monoclinic ordered Cd0.6Zn0.4S0.6Se0.4 (space group Cm)
functional: r²SCAN
lattice parameter a: 13.59 Å
cell length b: 4.074 Å
unit cell dimension c: 10.01 Å
density: 4.962 g/cm^3
mean distance to the closest neighbouring atom: 2.423 Å
lattice parameter β (conventional cell): 119.3 degrees

rhombohedral Ag2BiPO6 (space group R3)
functional: LDA
lattice parameter a: 5.257 Å
unit cell dimension c: 15.11 Å
density: 7.601 g/cm^3
mean distance to the closest neighbouring atom: 1.866 Å
minimum first-shell distance around Ag: 2.214 Å
longest Ag–X distance (X = first-shell neighbor): 2.417 Å

trigonal ordered W0.5Mo0.5S0.5Te1.5 (space group P3m1)
functional: rev-vdW-DF2
lattice parameter a: 3.441 Å
unit cell dimension c: 13.62 Å
density: 8.262 g/cm^3
mean distance to the closest neighbouring atom: 2.636 Å
minimum first-shell distance around Mo: 2.459 Å
longest Mo–X distance (X = first-shell neighbor): 2.734 Å

trigonal GeTiO4 (space group P-3m1), +2.25% uniaxial strain along [11-20]
functional: PBEsol
lattice parameter a: 5.726 Å
unit cell dimension c: 18.86 Å
density: 2.251 g/cm^3
mean distance to the closest neighbouring atom: 1.755 Å
minimum first-shell distance around Ge: 1.737 Å
longest Ge–X distance (X = first-shell neighbor): 1.750 Å